Calculated properties

Q: What does DFT-r2SCAN give for Ir₄InSe₈ (iridium indium selenide) (F4̄3m)?
A: The density of states within about 0.4 eV of the Fermi level is 0.511 states/eV per atom.

Task: estimate the TM result for the Y-Pd-Al compound YPdAl (Pnma).
Answer: density of states within about 0.4 eV of the Fermi level 0.523 states/eV per atom

Q: What does DFT-r2SCAN give for neutral Nb(Zr) (next to 6 N) in Zr₄NbCN₄ (R3̄m) (30-atom cell)?
A: The density of states within about 0.4 eV of the Fermi level is 0.272 states/eV per atom.

Task: estimate the DFT-HSE06 result for the La-Cu-Ga compound La₂Cu₃Ga (Fmmm).
Answer: density of states within about 0.4 eV of the Fermi level 0.684 states/eV per atom

Q: What does DFT-PBEsol give for GdCd2 (P6/mmm)?
A: The density of states within about 0.4 eV of the Fermi level is 1.355 states/eV per atom, the spin polarisation near the Fermi level is -44.65 % and the largest spin moment on one atom is 7.231 μB.

Task: estimate the AM05 result for Fe3Co3NiPt (C2/m).
Answer: density of states within about 0.4 eV of the Fermi level 1.074 states/eV per atom, spin polarisation near the Fermi level -38.49 % and largest spin moment on one atom 2.619 μB

Task: estimate the LDA (VWN) result for ZrTiPt₂Si₂ (zirconium titanium platinum silicide) (Pmc2₁).
Answer: density of states within about 0.4 eV of the Fermi level 0.394 states/eV per atom

Q: What does WC give for the La-Ni-Pd-Au compound La₂Ni₃Pd₂Au₂ (Fmm2)?
A: The density of states within about 0.4 eV of the Fermi level is 0.662 states/eV per atom.

Task: estimate the DFT-PBEsol result for Sc8Fe2In3Ga3 (I4/mmm).
Answer: density of states within about 0.4 eV of the Fermi level 0.591 states/eV per atom, highest zone-centre vibration of the computed cell 304.7 cm⁻¹ and energy of mixing from Sc4FeGa3 and Sc4FeIn3 in the P4/mmm structure 26.98 meV/atom

Task: estimate the DFT-HSE06 result for RhCoP (P4/nmm).
Answer: density of states within about 0.4 eV of the Fermi level 0.530 states/eV per atom

Task: estimate the HSE12s result for neutral Fe(Ni) in Fe-Co-Ni compound FeCo₃Ni₃ (P6₃/m) (28-atom cell) (remark: doubtful: the cells may be in different spin or electronic states, so their differences needn't come from the stated change).
Answer: density of states within about 0.4 eV of the Fermi level 0.233 states/eV per atom, spin polarisation near the Fermi level -15.03 %, net spin moment of the cell 51.69 μB and largest spin moment on one atom 3.568 μB

Task: estimate the DFT-PBEsol result for C(N) (next to 5 Hf and 1 Zr) in Hf₃Zr₂N₄ (hafnium zirconium nitride) (C2/m) (8.33% C).
Answer: density of states within about 0.4 eV of the Fermi level 0.381 states/eV per atom

Q: What does DFT-r2SCAN give for W₂Mo₂GeSi₇ (Cm)?
A: The density of states within about 0.4 eV of the Fermi level is 0.107 states/eV per atom.

Q: What does DFT-r2SCAN give for C(N) (next to 6 Nb) in Nb₃MoN₄ (niobium molybdenum nitride) (P6̄m2) (6.25% C)?
A: The density of states within about 0.4 eV of the Fermi level is 0.319 states/eV per atom.

Q: What does DFT (LDA) give for Hf₃AlC₂ MAX phase?
A: The density of states within about 0.4 eV of the Fermi level is 0.261 states/eV per atom.

Task: estimate the r2SCAN+D3(BJ)-ATM result for HfTaSe (hafnium tantalum selenide) (P4/nmm).
Answer: density of states within about 0.4 eV of the Fermi level 0.529 states/eV per atom

Q: What does HISS give for neutral Hᵢ in Cu-Al compound Cu₃Al (P6₃/mmc) (24-atom cell)?
A: The density of states within about 0.4 eV of the Fermi level is 0.212 states/eV per atom.

Q: What does DFT-r2SCAN give for neutral Pt(Sc) (4-fold site) in Sc₆PtSe₂ (scandium platinum selenide) (P6̄2m) (27-atom cell)?
A: The density of states within about 0.4 eV of the Fermi level is 0.822 states/eV per atom.

Task: estimate the DFT-r2SCAN result for NbWAl6 (C2/m).
Answer: density of states within about 0.4 eV of the Fermi level 0.371 states/eV per atom

Q: What does DFT-PBEsol give for Sc4IrPd3 (P4/mmm)?
A: The density of states within about 0.4 eV of the Fermi level is 0.667 states/eV per atom.

Task: estimate the DFT-PBEsol result for a neutral Pt vacancy in CaPt4Ag (F-43m) (24-atom cell).
Answer: density of states within about 0.4 eV of the Fermi level 0.559 states/eV per atom

Q: What does DFT-HSE06 give for Cs₄La₄Bi₄SeS (Cmmm)?
A: The density of states within about 0.4 eV of the Fermi level is 0.317 states/eV per atom.

Task: estimate the N12 result for Mo(Cr) in Sc₂CrIr₅B₂ (scandium chromium iridium boride) (P4/mbm) (1 in 4).
Answer: density of states within about 0.4 eV of the Fermi level 0.513 states/eV per atom, spin polarisation near the Fermi level 37.25 %, net spin moment of the cell 8.869 μB and largest spin moment on one atom 2.590 μB

Task: estimate the HSE06+D3(BJ) result for ZrReSe₄ (zirconium rhenium selenide) (P1̄).
Answer: density of states within about 0.4 eV of the Fermi level 0.318 states/eV per atom

Task: estimate the DFT-PBEsol result for a neutral Te vacancy (next to 1 V and 2 Zr) in a sheet of Zr2VTe6 (27-atom cell).
Answer: density of states within about 0.4 eV of the Fermi level 0.595 states/eV per atom, spin polarisation near the Fermi level 35.12 % and largest spin moment on one atom 1.534 μB

Task: estimate the DFT-PBEsol result for Ti₃ZnC₂ MAX phase.
Answer: density of states within about 0.4 eV of the Fermi level 0.516 states/eV per atom

Task: estimate the BLYP result for the Zr-Ru compound ZrRu (Cmcm).
Answer: density of states within about 0.4 eV of the Fermi level 0.665 states/eV per atom

Task: estimate the HSE03 result for Bi(Te) in SnTe₂ (tin telluride) (C2/m) (1 in 16).
Answer: density of states within about 0.4 eV of the Fermi level 0.540 states/eV per atom

Q: What does SOGGA give for neutral Va(V) in V-Fe-Pt compound VFePt₂ (P4/mmm) (32-atom cell) (remark: doubtful)?
A: The density of states within about 0.4 eV of the Fermi level is 0.790 states/eV per atom, the spin polarisation near the Fermi level is -74.52 %, the net spin moment of the cell is 11.71 μB and the largest spin moment on one atom is 2.787 μB.

Q: What does DFT-r2SCAN give for Fe(Mn) in Hf-Mn-Rh compound Hf₂MnRh (P4/mmm) (1 in 8)?
A: The density of states within about 0.4 eV of the Fermi level is 0.344 states/eV per atom.

Q: What does DFT-HSE06 give for the Ba-Ag-Zn compound Ba₂AgZn₃ (Fmmm)?
A: The density of states within about 0.4 eV of the Fermi level is 0.593 states/eV per atom.

Task: estimate the WC result for neutral Y(Te) in CaYTeSe (R3m) (28-atom cell).
Answer: density of states within about 0.4 eV of the Fermi level 0.502 states/eV per atom